DFT results

Task: estimate the DD-RSH-CAM result for the $\mathrm{Mo_{i}}$ defect in zinc-blende boron nitride (remark: a lower state may be missing; less sure for a partly filled d or f shell; a charge may not be stable; this method missed its lab check).
Answer: transition level above valence band (+4/+3) 0.05 eV, transition level below conduction band (+4/+3) 6.49 eV, transition level above valence band (+3/+2) 2.01 eV and transition level below conduction band (+3/+2) 4.53 eV

Task: estimate the rev-vdW-DF2//r2SCAN+rVV10 result for V(NEtMe)4 adsorbed on α-cristobalite SiO2(101) with 4.9 single silanols per nm² (coverage 0.61 per nm², intact) (remark: the same calculation in r2SCAN+rVV10 missed its lab check).
Answer: adsorption energy (negative if bound) -0.95 eV

Q: What does transition-state theory on PBEsol with r2SCAN+rVV10's prefactor give for a single Cu adatom on Mo(110) with both in-plane lattice constants reduced by 1.5% (remark: not checked against measurements)?
A: The rate per path of hopping in the easiest direction (25 °C) is 4.5e+07 s⁻¹, the rate per path of hopping in the easiest direction (100 °C) is 3.4e+08 s⁻¹, the rate per path of hopping in the easiest direction (250 °C) is 3.5e+09 s⁻¹ and the rate per path of hopping in the easiest direction (400 °C) is 1.3e+10 s⁻¹.

Task: estimate the r2SCAN result for an O atom (bonded to 1 In, 1 Ga and 1 Zn; 2.87 Å from the defect) at an O vacancy holding one H (charge -1; as H on metal; the missing O was bonded to 1 Ga and 2 Zn; nearest metals Zn at 1.6 Å, Ga at 1.7 Å, Zn at 2.1 Å, Zn at 2.8 Å and Zn at 3.7 Å) in low-density amorphous structure of InGaZnO$_4$ at 5.24 grams per cubic centimetre (remark: not checked against measurements; a learned potential made the glass; it may ionize in a larger cell; metals trap two of the electrons, and in HSE06 such forms are almost never as stable as charge +1; without the cell's charged background, about 0.2 eV higher per unit of positive charge; with the core hole its sign may differ).
Answer: initial-state O 1s binding-energy shift (relative to its element's mean in the defect-free film) -0.28 eV and initial-state O 1s binding-energy shift (relative to the same atom without the defect) -0.19 eV

Task: estimate the transition-state theory with Eckart tunneling on ωB97M-V//ωB97X-D3(BJ) result for the homogeneous gas-phase silylation step Ga(CH$_3$)$_3$ + SiH$_4$ → Ga(SiH$_3$)(CH$_3$)$_2$ + CH$_4$ (remark: not checked against measurements).
Answer: log10 of the reaction probability per collision (100 °C, high-pressure limit) -24.3, log10 of the reaction probability per collision (200 °C, high-pressure limit) -20.0, log10 of the reaction probability per collision (300 °C, high-pressure limit) -17.1 and log10 of the reaction probability per collision (400 °C, high-pressure limit) -15.1

Q: What does HSE06 on r2SCAN+rVV10 geometries give for Ce-alloyed polar Pca2₁ ZrO$_2$ with Ce on 6.25% of cation sites (film constrained in plane to the (001) net of the polar phase, biaxially strained by -2%, own lowest-energy orientation, alloy modeled by one Zr$_{30}$Ce$_2$O$_{64}$ SQS) (remark: not checked against measurements)?
A: The energy relative to the polar Pca21 film is -20.2 meV per formula unit.

Task: estimate the transition-state theory on rev-vdW-DF2//r2SCAN+rVV10 result for the reaction N-H* + Hf(NMe2)4 → N-Hf(NMe2)3* + HNMe2 (Hf(NMe2)4 = tetrakis(dimethylamido)hafnium) at a full inhibitor layer of 2,2,6,6-tetramethyl-3,5-heptanedione (enol) (bound by Hthd + NH2* → C11H19O2* + NH3; 1.7 per nm²) on amorphous Si$_3$N$_4$ with surface densities of 4.3 NH$_2$ and 4.3 NH per nm² (lateral cell area 1.16 nm², under 10 Pa of gas) (remark: not checked against measurements; from a constrained structure, not a true saddle; its edge-sharing tetrahedra may be unusually reactive; one patch of a glass that a learned potential made; the slab has a lower form; with estimated vibrations).
Answer: Arrhenius activation energy of the reaction from the adsorbed state (250 °C) 6.35 eV, log10 of the rate constant of the reaction from the adsorbed state in s⁻¹ (250 °C) -52.6 and log10 of the reaction probability per collision (250 °C) -67.1

Q: What does HSE06 give for V_O defect in the interface region of a-HfO$_2$ on a-InGaZn$_4$O$_7$ (3.1 Å from interface 2 in a-HfO$_2$, coordinated by 3 Hf and 1 Zn) (remark: one site in one model; one charge is only metastable; a nearby site is lower; a lower state of another sort isn't counted; not converged with the cell's size; a lower structure may be missing; this method missed its lab check; includes rebonding)?
A: The mass-weighted displacement ΔQ between the charge states (+2/0) is 23.8 amu^½ Å.

Q: What does RPA@PBEsol//r2SCAN+rVV10 give for AlMe2Cl adsorbed on W(110), with half a layer of O in threefold hollows (2×1) (molecular adsorption, coverage 0.88 nm⁻²) (remark: not checked against measurements; counts from the monomer, though the vapour can be largely dimers; at best metastable, as a reacted form is lower in r2SCAN+rVV10)?
A: The adsorption energy (negative if bound) is -1.67 eV.

Task: estimate the r2SCAN result for interstitial Zn in zinc-blende GaP in F-43m (remark: a lower state may be missing; the guest may have taken a host atom's site).
Answer: unpaired electrons (charge 0) 0.0

Q: What does r2SCAN+rVV10 give for baddeleyite-type (P21/c) HfO$_2$ with 12.5% W substitution and 6.25% charge-compensating vacancies, both as a share of cation sites (relaxed lattice parameters and positions (zero stress), one Hf$_{26}$W$_4$O$_{64}$ SQS, no configurational averaging)?
A: The mean Bader charge of W is 3.09 e, the mean Bader charge of Hf is 2.72 e and the mean Bader charge of O is -1.30 e.

Q: What does r2SCAN+rVV10 give for tricarbonyl(2,3-dimethylbutadiene)ruthenium adsorbed on a full inhibitor layer of butanethiol (bound by BuSH → C4H9S* + ½ H2; 5.7 per nm²) on Ru (0001), bare (supercell area of 1.57 nm²) (remark: not checked against measurements)?
A: The molecular adsorption energy (negative if bound) is -0.50 eV.